Simulation summary

crystal & space group & case & functional & remark & result \\
\hline
wurtzite AlN & P63mc & Ca on Al's site next to Ga on Al's site, charge 0, spin 1/2, about C1 symmetry, nucleus: N with 4 Al at 1.86 to 1.91 Å, 2.79 Å from the atom with the most spin & HSE06 hybrid DFT & - & isotropic ¹⁴N hfcc 3.74 MHz; dipolar hyperfine coupling T of ¹⁴N (A∥ = A_iso + 2T) 3.13 MHz; ¹⁴N nuclear quadrupole coupling constant 0.10 MHz; atomic spin population (Voronoi partitioning) 0.054 electrons; s-orbital spin population in the atom's PAW sphere 0.002 electrons; p-orbital spin population in the atom's PAW sphere 0.040 electrons \\
h-BN & P63/mmc & Be on B's site next to Si on B's site, at the measured lattice, charge -1, spin 1/2, about C1 symmetry, nucleus: N with 2 B at 1.42 to 1.43 Å and 1 Si at 1.70 Å, 1.7 Å from the atom with the most spin & HSE06 hybrid DFT & this charge is never the stable one & isotropic ¹⁴N hfcc 20.5 MHz; dipolar hyperfine coupling T of ¹⁴N (A∥ = A_iso + 2T) 2.65 MHz; ¹⁴N nuclear quadrupole coupling constant -1.10 MHz; asymmetry parameter of the electric-field-gradient (EFG) tensor 0.03; atomic spin population (Voronoi partitioning) 0.052 electrons; s-orbital spin population in the atom's PAW sphere 0.007 electrons \\
wurtzite GaN & P63mc & B on Ga's site next to interstitial F, charge 0, spin 1/2, about Cs symmetry, nucleus: N with 3 Ga at 1.90 to 1.92 Å and 1 F at 2.00 Å, with the most spin & DD-PBE0 on HSE06 geometries & - & isotropic ¹⁴N hfcc 33.0 MHz; dipolar hyperfine coupling T of ¹⁴N (A∥ = A_iso + 2T) 40.5 MHz; ¹⁴N nuclear quadrupole coupling constant 3.93 MHz; atomic spin population (Voronoi partitioning) 0.815 electrons \\